According to GGA-PBEsol, Cr on C's site in 3C-SiC (F-43m) (charge +2, 2 unpaired electrons, Cr relaxed off the site, like an interstitial beside a vacancy) (remark: from a small supercell, whose images affect the defect strongly) has a distance from Cr to Si (the 7th nearest Si among the neighbors of Cr and of its starting site) of 3.63 Å.